Computed values

At the r²SCAN on HSE06 geometries level, the nitrogen-calcium pair (N<sub>O</sub>–Ca<sub>Hf</sub>) in baddeleyite-type hafnium(IV) oxide (charge 0, spin 1/2, on the O site with 3 Hf at a mean 2.08 Å, about C1 symmetry, nucleus: Ca with 6 O at 2.18 to 2.38 Å and 1 N at 2.43 Å, part of the defect, 2.43 Å from the atom with the most spin) (remark: the isotropic part lacks core polarization) shows a ⁴³Ca Fermi contact coupling of -1.08 MHz and an anisotropic ⁴³Ca hyperfine constant b (A∥ = a + 2b) of -1.74 MHz. According to r²SCAN molecular dynamics, the recoil ejection of SiBr from the surface of Br-substituted H:Si(100)-(2×1) (0.8 Br/nm² replacing H, originally one H per dimer atom) (kick along the outward normal to the group SiBr as a whole, which has 3 Si-Si bonds to the surface and whose Si lies 2.08 Å below the highest atom, 1.18 nm² cell at 0 K, one trajectory after a recoil of 19.06 eV) has a ΔE<sub>pot</sub>(t = 72.03 fs) of 8.36 eV, a ΔE<sub>pot</sub>(t = 85.81 fs) of 9.36 eV and a ΔE<sub>pot</sub>(t = 98.13 fs) of 9.86 eV. According to DD-r²SCAN, the lanthanum-carbon pair (La<sub>Hf</sub>–C<sub>O</sub>) in hafnium zirconate (Pc) (an ordered alloy, in its lowest form at each charge) (remark: the pair may not be bound; not checked against measurements) has a lowest diagonal component of the elastic dipole tensor in its principal axes, for charge state -3 and a Fermi level at the valence band edge (positive if it swells the crystal) of 24.9 eV, an elastic dipole tensor, middle principal component, q = -3, E<sub>F</sub> at VBM, positive if the defect expands the lattice of 38.0 eV and a P<sub>max</sub>(q = -3, E<sub>F</sub> = E<sub>VBM</sub>), largest eigenvalue of the elastic dipole tensor (positive = expansion) of 45.4 eV. At the rev-vdW-DF2 level, the band of the antisymmetric C-H stretch of CH3 bonded to C (mixed with the antisymmetric C-H stretch of CH2 bonded to C and Zn; the 2nd highest in wavenumber of 3 such; one mode per cell) at the reacting site after the step ZnEt2 → ZnEt* + Et* on bare Mo(110) (1.1 nm² cell) (remark: not checked against measurements; the product may have lower forms) shows an I<sub>IR</sub> per cell (E ⊥ surface) of 0.5 km/mol. At the r²SCAN+rVV10 level, the band of the symmetric Ge-O stretch of OH bonded to Ge (one mode per cell) at the reacting site before the step Ge-O-H* + HfCl4 → Ge-O-HfCl3* + HCl (earlier: GeCl4 binds at O-H and loses Cl as HCl, then H2O replaces the grafted group's Cl with OH, releasing HCl (three times)) on alpha-cristobalite SiO<sub>2</sub> (101) surface carrying 4.9 × 10¹⁴ single silanols/cm² (1.6 nm² cell) (remark: less sure, as it couples to atoms that were held) shows an assigned motion's contribution to the vibrational band of 79 %. According to HSE06, Ga-on-As substitution close to the Al<sub>2</sub>O<sub>3</sub>/In<sub>0.5</sub>Ga<sub>0.5</sub>As(110) heterointerface (9.1 Å into the In0.5Ga0.5As from interface 2, the lower (110) face of In0.5Ga0.5As against Al2O3, at a site bonded to 2 Ga + 2 In) (remark: one site in one model; one charge is only metastable; this method missed its lab check; includes rebonding) has a vertical charge transition level above the In<sub>0.5</sub>Ga<sub>0.5</sub>As VBM (charge +1 → 0) of 0.26 eV, a reorganization energy in the final charge state, q = +1 → 0 of 0.34 eV and a mass-weighted structural difference between the equilibrium geometries in charge states +1 and 0 of 11.9 amu^½ Å. According to r²SCAN ΔSCF, an In atom (neighbours O at 2.07, 2.13, 2.17, 2.18, 2.33 and 2.45 Å; nearest metal Ga at 3.00 Å; 3.94 Å from the defect) at interstitial H (charge +1; as a hydroxyl; nearest metals Ga at 2.3 Å, Ga at 2.6 Å, In at 2.7 Å, Zn at 3.2 Å and In at 3.2 Å) in a-InGaZnO (In:Ga:Zn = 4:1:1) (remark: not checked against measurements; a learned potential made the glass; without the cell's charged background, about 0.2 eV higher per unit of positive charge) has an In 3d core-level shift (CLS) from the mean In binding energy in the pristine film of 0.28 eV. At the HSE06-D3(BJ)//r²SCAN+rVV10 level, the reaction O-H* + SiHMe3 → O-SiMe3* + H2 (first ligand exchange) on hydroxylated α-Al<sub>2</sub>O<sub>3</sub>(0001) surface with 15.3 nm⁻² of bridging OH (1.37 nm² cell) shows a computed band gap of the thin slab before the reaction step (surface states included) of 5.65 eV, a pre-reaction HOMO level of the slab relative to E<sub>vac</sub> of -6.32 eV, a vacuum-aligned lowest empty level of the slab before the surface reaction of -0.67 eV, a computed band gap of the thin slab at the transition state (surface states included) of 4.47 eV, a computed E<sub>gap</sub> (thin slab, incl. surface states, after reaction, any gas product removed) of 5.06 eV and a post-reaction HOMO level of the slab relative to E<sub>vac</sub> (any gaseous by-product removed) of -5.77 eV. At the r²SCAN+rVV10//rev-vdW-DF2 level, the reaction 1/2 [Cu(iPr-amd)]2(g) + 7/6 AlCl3(g) → Cu(s) + 7/6 AlCl(g) + CH3CH(CH3)NCHCH3(g) + 2/3 CH2CCH2(g) + HCN(g) + 7/3 HCl(g) (iPr-amd: N,N'-diisopropylacetamidinate) (remark: this method missed its lab check, putting depositions too far uphill) shows a reaction energy (electronic) of 8.29 eV, a ΔG at 200 °C with each gas at 1 bar of 4.35 eV, a ΔG at 300 °C with each gas at 1 bar of 3.64 eV and a ΔG at 400 °C with each gas at 1 bar of 2.92 eV. At the ωB97X-D3(BJ) level, the gas-phase conversion of MoOCl<sub>3</sub> to MoO(SiHCl<sub>2</sub>)Cl<sub>2</sub> via silylation by SiH<sub>2</sub>Cl<sub>2</sub> with release of HCl shows an entropy of activation at 298 K with respect to the free reactants (doublet channel, 1 bar standard state) of -178.8 J/(mol K) and a change in zero-point energy on going from the free reactants to the doublet transition state of -4.7 kJ mol⁻¹. At the RPBE level, Cl diffusion along the coherent interface of Ir(111) with Ru(0001) (matched at 1:1 surface cells, rotated by 0°, Ru strained by 0.5% and 0.5%) (remark: the same calculation in r2SCAN missed its lab check; an idealized interface; the defect probably lies lower away from the interface) shows a segregation energy, E<sub>seg</sub>, with respect to the most stable bulk site in Ir (negative for attraction) of -0.55 eV. According to ωB97M-V/SMD//B3LYP-D4 with no outer waters, [RuO<sub>2</sub>(C<sub>4</sub>H<sub>4</sub>O<sub>6</sub>)(H<sub>2</sub>O)](aq) (trigonal bipyramidal, triplet, ligand bound by 1 alcohol O and 1 carboxyl O, protonated at alcohol O and carboxyl O; ligand, in any protonation state: L-tartrate) has a Ru–O(ligand alcohol) Wiberg bond index of 0.68, a WBI(Ru–O_carboxyl) of 0.45, a Wiberg bond index for Ru–O(oxido) of 1.49 and a Wiberg bond index (WBI) of the Ru–water bond of 0.28. According to PBE0-D3(BJ)/SMD//B3LYP-D4, Ge–Si scission in SiGe by F⁻(aq) with NH<sub>4</sub>⁺(aq) (cluster model: Ge(SiH<sub>3</sub>)<sub>3</sub>-SiH<sub>3</sub>) (3 further explicit waters, etchant at 1 mol/L, its parts already together, an alternative to the lowest path found, direct path with no adduct) (remark: this method missed its lab check; ωB97M-V's barriers for Ge and SiGe are far above those from measured etch rates) has a Gibbs free energy barrier at 25 °C (largest rise from the reactants or any preceding minimum) of 200.4 kJ mol⁻¹. At the optB88-vdW on rev-vdW-DF2 geometries level, an ordered monolayer of the amine C8H19N (R-NH2 → RNH2*, R = octyl) on clean Rh(111) (4.6 molecules per nm², 2 per cell) (remark: this kind of calculation missed its lab check; such changes were mostly too negative; noisy by about 0.05 eV) shows a coating-induced work function change of -3.13 eV. At the r²SCAN+rVV10 level, a ferroelectric Pca2_1 Hf<sub>0.5</sub>Zr<sub>0.5</sub>O<sub>2</sub>(001) film sandwiched between Ti-terminated TiC(111) electrodes under short-circuit conditions (8 cation planes thick, ordered alloy, rock-salt TiC strained to fit the film, abrupt single-domain model, polarization counted from cubic fluorite, polarized from bottom to top, with one O moved from the film's outermost layer into the electrode at the top interface, one per 79 Å², neutral cell, planes counted from the interface that the polarization points away from) (remark: not checked against measurements; an electrode reconstructed; the defect may be spread over several sites; the film became distorted at an interface) shows a layer-resolved density of states at E<sub>F</sub> for cation layer 7 of 0.063 per eV per cation and a layer-resolved density of states at E<sub>F</sub> for cation layer 8 of 0.26 per eV per cation. At the r2SCAN level, Mo substituting for Ni at the Σ9 (221)[1-10] symmetric tilt grain boundary in CsCl-type NiAl (1.35 solute atoms per nm²) (remark: not checked against measurements; a lower structure may exist) shows a most-stable-site segregation energy, bulk NiAl same-site reference, negative when bound of -0.51 eV. According to HSE06, Si substituting for Al near the a-Al<sub>2</sub>O<sub>3</sub>/a-InGa<sub>3</sub>Zn<sub>2</sub>O<sub>8</sub> interface (5.0 Å into the amorphous Al2O3 from interface 2, at a site bonded to 5 O) (remark: one site in one model) has a net spin magnetic moment in charge state +1 of 0.00 Bohr magnetons, a d(Si–O), shortest bond of the Si atom, q = +1 of 1.654 angstrom and an IAO partial charge on Si (charge state +1) of 1.78 e. At the RPBE//rev-vdW-DF2 level, the reaction Al(N(CH3)2)(CH3)* → Al(N(CH3)2)* + CH3* on Al-terminated D023-ZrAl3(110) shows an activation barrier relative to the adsorbed reactant of 0.77 eV. At the rev-vdW-DF2 level, a substitutional Ir atom in the top layer of Pt(111) shows a signed vertical distance of Ir above the clean slab's top atoms of -0.13 angstrom, an Ir displacement from the ideal lattice site of 0.13 angstrom, a closest iridium–platinum contact distance of 2.71 angstrom, a q<sub>Bader</sub>(Ir) of 0.11 e and a max. host atom displacement of 0.03 angstrom. At the PBE0-D3(BJ)/SMD//B3LYP-D4 level, the aqueous cleavage of the Zr-O bond of Zr(OH)3-OZr(OH)3 (a cluster model of ZrO2) by HF (1 further explicit water, etchant at 1 mol/L, a path on which the metal first binds the new group) (remark: this method missed its lab check; rough, as its top isn't a saddle; the metal has fewer neighbors than in many solids, so may react far more easily than its film; the metal may hold too few waters; ωB97M-V's barriers on metals are below measured ones; forms with a further bridge, which can be much lower, were left out) shows a Gibbs free energy barrier at 25 °C (largest rise from the reactants or any preceding minimum) of 49.4 kJ mol⁻¹ and a common logarithm of the transition-state theory (TST) rate per bond per second in 1 molar etchant at 25 °C of 4.1. At the DD-PBE0 on HSE06 geometries level, technetium on the silicon site (Tc<sub>Si</sub>) in 4H-carborundum (P6<sub>3</sub>mc) (4H polytype, charge +1, spin 1, on the quasi-cubic site of Si, about C3v symmetry, nucleus: C with 4 Si at 1.89 to 1.92 Å, 3.08 Å from the atom with the most spin) shows an A<sub>iso</sub>(¹³C) of -0.86 MHz, a b(¹³C) (where A∥ = a + 2b) of 0.60 MHz and a N↑ − N↓ in the atom's Voronoi cell of -0.004 electrons. At the rev-vdW-DF2 level, the elementary step CH<sub>3</sub>CH<sub>2</sub>OH* ⟶ CH<sub>3</sub>CHOH* + H* on a Ru(0001) surface precovered with 4-isopropyltoluene at 0.6 nm⁻² (1.59 nm² cell, cymene: p-cymene) (remark: this method missed its lab check on clean surfaces' barriers; the clean surface's cell may differ in width) shows a ΔE<sub>TS</sub> relative to the clean surface (gas-phase reference for both) of 0.10 eV. At the r²SCAN+rVV10 level, the reaction N-H* + WF6 → N-WF5* + HF (first ligand exchange) on β-Si<sub>3</sub>N<sub>4</sub>(10-10) functionalized with 4.5 NH<sub>2</sub> and 4.5 NH per square nanometer (1.32 nm² cell) (remark: other bonds change too) shows a d(W–N) of the new bond in the product of 1.78 angstrom. At the CCSD(T)//ωB97X-D3(BJ) level, the gas-phase dissociation RhCp(OH2) → Rh(OH2) + Cp (remark: not checked against measurements; a ground state's spin is unsure) shows a 0 K bond dissociation energy of 3.68 eV.